* beta-Si3N4 (P63/m), Mg on Si's site, neutral, 2 unpaired electrons, 1e20 defects/cm³, averaged over directions: HSE06 (partly with r²SCAN force constants) + T-matrix and Boltzmann transport (remark: the same calculation in r2SCAN missed its lab check; leaves out scattering by the defect's spin or reorientation; this method makes the pure crystal's conductivity far too high; the force constants are rough) lattice contribution to thermal conductivity at room temperature including boundary scattering with Lb = 20 nm 15.9 W/mK, lattice contribution to thermal conductivity at room temperature including boundary scattering with Lb = 100 nm 27.9 W/mK, lattice contribution to thermal conductivity at room temperature including boundary scattering with Lb = 1000 nm 45.1 W/mK
* wurtzite AlN (P63mc), Mn on Al's site, neutral, 4 unpaired electrons, 1e20 defects/cm³, averaged over directions: PBEsol (partly with r²SCAN force constants) + T-matrix and Boltzmann transport (remark: the same calculation in r2SCAN missed its lab check; leaves out scattering by the defect's spin or reorientation; sensitive to a small gap between the defect's levels) lattice thermal conductivity κL at room temperature in the mass-only approximation for defect scattering 211 W/mK, LTC at room temperature with the defect modelled solely by changes in interatomic force constants 146 W/mK
* bromellite (beryllium oxide), Hf(Be) defect, charge +2, no free-carrier scattering, 1e20 defects/cm³, averaged over directions: HSE06 (partly with r²SCAN force constants) + T-matrix and Boltzmann transport (remark: the same calculation in r2SCAN missed its lab check on dopants that give free carriers; the defect's scattering is probably a little low; rough, as a distortion around the defect is nearly unstable) LTC at room temperature with the defect modelled solely by changes in interatomic force constants 155 W/mK
* baddeleyite-type hafnium oxide, B(Hf) defect, charge -1, B relaxed off the site, like an interstitial beside a vacancy, no free-carrier scattering, 1e20 defects/cm³, axes a < b < c: HSE06 (partly with r²SCAN force constants) + T-matrix and Boltzmann transport (remark: the same calculation in r2SCAN missed its lab check on dopants that give free carriers; the defect's scattering is probably a little low; the host's anharmonic force constants fit less well than usual) κph (∥ a, 300 K) 10.1 W/mK, κL along b at room temperature 10.6 W/mK, lattice thermal conductivity κL along c* at room temperature 8.81 W/mK
* 4H-SiC (P63mc), Y on Si's site, 4H polytype, quasi-cubic (k) Si site, charge -1, no free-carrier scattering, 1e20 defects/cm³, averaged over directions: HSE06 (partly with r²SCAN force constants) + T-matrix and Boltzmann transport (remark: the same calculation in r2SCAN missed its lab check on dopants that give free carriers; the defect's scattering is probably a little low; from a small supercell, whose images affect the defect strongly) LTC at room temperature with the defect modelled solely by changes in interatomic force constants 206 W/mK
* cubic BAs (F-43m), Ge on As's site, charge -1, no free-carrier scattering: r²SCAN + T-matrix and Boltzmann transport (remark: this method missed its lab check on dopants that give free carriers; the change in the bonds probably reaches beyond the atoms calculated) κL at room temperature with 1 × 10¹⁷ defects/cm³ 1450 W/mK, κL at room temperature with 1 × 10¹⁸ defects/cm³ 1440 W/mK, κ_lat(300 K) at a defect concentration of 1×10¹⁹ cm⁻³ 1350 W/mK, κph (T = 300 K, N_def = 1 × 10²⁰ cm⁻³) 896 W/mK, phonon thermal conductivity at room temperature and a defect density of 1 × 10²¹ cm⁻³ 328 W/mK
* boron nitride (F-43m), Si(N) defect, charge +2, 3 unpaired electrons, no free-carrier scattering, 1e20 defects/cm³: PBEsol (partly with r²SCAN force constants) + T-matrix and Boltzmann transport (remark: the same calculation in r2SCAN missed its lab check on dopants that give free carriers; leaves out scattering by the defect's spin or reorientation; from a small supercell, whose images affect the defect strongly) lattice thermal conductivity κL at room temperature in the mass-only approximation for defect scattering 619 W/mK
* diamond cubic Si (Fd-3m), Ir on Si's site, charge +1, no free-carrier scattering: r²SCAN + T-matrix and Boltzmann transport (remark: this method missed its lab check on dopants that give free carriers) κL at room temperature with 1 × 10¹⁷ defects/cm³ 163 W/mK, κL at room temperature with 1 × 10¹⁸ defects/cm³ 153 W/mK, κ_lat(300 K) at a defect concentration of 1×10¹⁹ cm⁻³ 120 W/mK, κph (T = 300 K, N_def = 1 × 10²⁰ cm⁻³) 57.9 W/mK
* indium gallium zinc oxide (R3m), Fe(Zn) defect, ordered model, charge +2, 4 unpaired electrons, no free-carrier scattering, averaged over directions: HSE06 (partly with r²SCAN force constants) + T-matrix and Boltzmann transport (remark: the same calculation in r2SCAN missed its lab check on dopants that give free carriers; the defect's scattering is probably a little low; leaves out scattering by the defect's spin or reorientation; the real, disordered material conducts heat much less well) κL at room temperature with 1 × 10¹⁷ defects/cm³ 25.4 W/mK, κL at room temperature with 1 × 10¹⁸ defects/cm³ 25.3 W/mK, κ_lat(300 K) at a defect concentration of 1×10¹⁹ cm⁻³ 24.7 W/mK, κph (T = 300 K, N_def = 1 × 10²⁰ cm⁻³) 20.7 W/mK, phonon thermal conductivity at room temperature and a defect density of 1 × 10²¹ cm⁻³ 12.1 W/mK
* zinc-blende GeSi (F-43m), Nb on Ge's site, ordered model, charge -1, 2 unpaired electrons, no free-carrier scattering, 1e20 defects/cm³: PBEsol (partly with r²SCAN force constants) + T-matrix and Boltzmann transport (remark: the same calculation in r2SCAN missed its lab check on dopants that give free carriers; leaves out scattering by the defect's spin or reorientation; from a small supercell, whose images affect the defect strongly; the real, disordered material conducts heat much less well) lattice thermal conductivity κL at room temperature in the mass-only approximation for defect scattering 97.8 W/mK, LTC at room temperature with the defect modelled solely by changes in interatomic force constants 43.3 W/mK
* MgO (Fm-3m), Na on Mg's site, charge -1, no free-carrier scattering, 1e20 defects/cm³: PBEsol (partly with r²SCAN force constants) + T-matrix and Boltzmann transport (remark: the same calculation in r2SCAN missed its lab check on dopants that give free carriers) lattice thermal conductivity κL at room temperature in the mass-only approximation for defect scattering 54.2 W/mK
* alpha-alumina (R-3c), In(Al) defect, charge -2, In relaxed off the site, no free-carrier scattering, 1e20 defects/cm³: PBEsol (partly with r²SCAN force constants) + T-matrix and Boltzmann transport (remark: the same calculation in r2SCAN missed its lab check on dopants that give free carriers; the defect's scattering is probably a little low; may not be converged in the phonon mesh) κ_lat perpendicular to c at room temperature 23.6 W/mK, lattice thermal conductivity along the c axis at room temperature 23.8 W/mK
* bixbyite indium oxide (Ia-3), Ta(In) defect, C2-symmetric In site, charge +2, no free-carrier scattering: r²SCAN + T-matrix and Boltzmann transport (remark: this method missed its lab check on dopants that give free carriers; the defect's scattering is probably a little low) κL at room temperature with 1 × 10¹⁷ defects/cm³ 13.4 W/mK, κL at room temperature with 1 × 10¹⁸ defects/cm³ 13.4 W/mK, κ_lat(300 K) at a defect concentration of 1×10¹⁹ cm⁻³ 13.3 W/mK, κph (T = 300 K, N_def = 1 × 10²⁰ cm⁻³) 12.1 W/mK, phonon thermal conductivity at room temperature and a defect density of 1 × 10²¹ cm⁻³ 8.25 W/mK
* zincblende boron phosphide (F-43m), O(P) defect, neutral, 1 unpaired electron, 1e20 defects/cm³: r²SCAN + T-matrix and Boltzmann transport (remark: this method missed its lab check; leaves out scattering by the defect's spin or reorientation) lattice thermal conductivity κL at room temperature in the mass-only approximation for defect scattering 390 W/mK, LTC at room temperature with the defect modelled solely by changes in interatomic force constants 218 W/mK
* wurtzite GaN (P63mc), B on N's site, charge +4, B relaxed off the site, like an interstitial beside a vacancy, no free-carrier scattering, averaged over directions: r²SCAN + T-matrix and Boltzmann transport (remark: this method missed its lab check on dopants that give free carriers; the defect's scattering is probably a little low; rough, as a distortion around the defect is nearly unstable) κL at room temperature with 1 × 10¹⁷ defects/cm³ 237 W/mK, κL at room temperature with 1 × 10¹⁸ defects/cm³ 215 W/mK, κ_lat(300 K) at a defect concentration of 1×10¹⁹ cm⁻³ 137 W/mK, κph (T = 300 K, N_def = 1 × 10²⁰ cm⁻³) 52.1 W/mK
* zincblende indium arsenide: PBEsol (partly with r²SCAN force constants) + Boltzmann transport (3- and 4-phonon and isotope scattering) (remark: the host's gap nearly or wholly closes in this functional; only informally compared with measurements) lattice contribution to thermal conductivity at room temperature including boundary scattering with Lb = 20 nm 3.21 W/mK, lattice contribution to thermal conductivity at room temperature including boundary scattering with Lb = 100 nm 7.04 W/mK, lattice contribution to thermal conductivity at room temperature including boundary scattering with Lb = 1000 nm 14.2 W/mK
* alpha-gallium oxide, Mg(Ga) defect, charge -1, no free-carrier scattering, 1e20 defects/cm³, averaged over directions: PBEsol (partly with r²SCAN force constants) + T-matrix and Boltzmann transport (remark: the same calculation in r2SCAN missed its lab check on dopants that give free carriers) lattice thermal conductivity κL at room temperature in the mass-only approximation for defect scattering 14.9 W/mK
* cubic diamond (carbon), manganese on a lattice site, charge +1, 2 unpaired electrons, no free-carrier scattering, 1e20 defects/cm³: PBEsol (partly with r²SCAN force constants) + T-matrix and Boltzmann transport (remark: the same calculation in r2SCAN missed its lab check on dopants that give free carriers; leaves out scattering by the defect's spin or reorientation; from a small supercell, whose images affect the defect strongly) lattice thermal conductivity κL at room temperature in the mass-only approximation for defect scattering 689 W/mK, LTC at room temperature with the defect modelled solely by changes in interatomic force constants 739 W/mK
* diamond-cubic germanium (Fd-3m), Pt(Ge) defect, neutral, 1e20 defects/cm³: HSE06 (partly with r²SCAN force constants) + T-matrix and Boltzmann transport (remark: the same calculation in r2SCAN missed its lab check; rough, as its electronic state depends on the k-points; rough, as an atom is too loosely held to be harmonic; the force constants are rough) lattice contribution to thermal conductivity at room temperature including boundary scattering with Lb = 20 nm 6.07 W/mK, lattice contribution to thermal conductivity at room temperature including boundary scattering with Lb = 100 nm 10.4 W/mK, lattice contribution to thermal conductivity at room temperature including boundary scattering with Lb = 1000 nm 13.8 W/mK
* zincblende gallium arsenide, Sb(Ga) defect, charge +1, 1 unpaired electron, no free-carrier scattering, 1e20 defects/cm³: HSE06 (partly with r²SCAN force constants) + T-matrix and Boltzmann transport (remark: the same calculation in r2SCAN missed its lab check on dopants that give free carriers; the defect's scattering is probably a little low; leaves out scattering by the defect's spin or reorientation; from a small supercell, whose images affect the defect strongly) lattice contribution to thermal conductivity at room temperature including boundary scattering with Lb = 20 nm 5.62 W/mK, lattice contribution to thermal conductivity at room temperature including boundary scattering with Lb = 100 nm 10.2 W/mK, lattice contribution to thermal conductivity at room temperature including boundary scattering with Lb = 1000 nm 15.3 W/mK
* zincite (zinc oxide), As(O) defect, neutral, 1 unpaired electron, averaged over directions: HSE06 (partly with r²SCAN force constants) + T-matrix and Boltzmann transport (remark: the same calculation in r2SCAN missed its lab check; leaves out scattering by the defect's spin or reorientation) κL at room temperature with 1 × 10¹⁷ defects/cm³ 54.0 W/mK, κL at room temperature with 1 × 10¹⁸ defects/cm³ 52.5 W/mK, κ_lat(300 K) at a defect concentration of 1×10¹⁹ cm⁻³ 43.9 W/mK, κph (T = 300 K, N_def = 1 × 10²⁰ cm⁻³) 24.9 W/mK, phonon thermal conductivity at room temperature and a defect density of 1 × 10²¹ cm⁻³ 8.83 W/mK
* zincblende aluminum antimonide, H(Sb) defect, charge -2, H relaxed off the site, like an interstitial beside a vacancy, no free-carrier scattering, 1e20 defects/cm³: r²SCAN + T-matrix and Boltzmann transport (remark: this method missed its lab check on dopants that give free carriers; the defect's scattering is probably a little low; rough, as an atom is too loosely held to be harmonic) lattice contribution to thermal conductivity at room temperature including boundary scattering with Lb = 20 nm 3.16 W/mK, lattice contribution to thermal conductivity at room temperature including boundary scattering with Lb = 100 nm 4.68 W/mK, lattice contribution to thermal conductivity at room temperature including boundary scattering with Lb = 1000 nm 5.72 W/mK
* rutile tin dioxide, In(Sn) defect, charge -1, no free-carrier scattering, 1e20 defects/cm³, averaged over directions: r²SCAN + T-matrix and Boltzmann transport (remark: this method missed its lab check on dopants that give free carriers; the defect's scattering is probably a little low) lattice contribution to thermal conductivity at room temperature including boundary scattering with Lb = 20 nm 11.5 W/mK, lattice contribution to thermal conductivity at room temperature including boundary scattering with Lb = 100 nm 22.1 W/mK, lattice contribution to thermal conductivity at room temperature including boundary scattering with Lb = 1000 nm 35.2 W/mK
* zincblende gallium phosphide (F-43m), Na(Ga) defect, charge -2, no free-carrier scattering, 1e20 defects/cm³: HSE06 (partly with r²SCAN force constants) + T-matrix and Boltzmann transport (remark: the same calculation in r2SCAN missed its lab check on dopants that give free carriers) lattice thermal conductivity κL at room temperature in the mass-only approximation for defect scattering 81.6 W/mK